DFT results

D1a MoNi4, (121)-oriented surface; PET-MAD, on a structure that it relaxed and DFT didn't; adsorption energy of atomic oxygen with the structure optimized and evaluated by a machine-learning potential -0.97 eV; OH adsorption energy from relaxation with a machine-learned potential -0.79 eV; ΔE_O* − ΔE_OH* (ML potential, structure optimized with the same potential) -0.18 eV
PtGa (P213), (100) surface; PET-MAD, on a structure that it relaxed and DFT didn't; adsorption energy of atomic oxygen with the structure optimized and evaluated by a machine-learning potential 0.61 eV; CO adsorption energy from relaxation with a machine-learned potential -1.55 eV; ΔE_O* − ΔE_CO* (ML potential, structure optimized with the same potential) 2.16 eV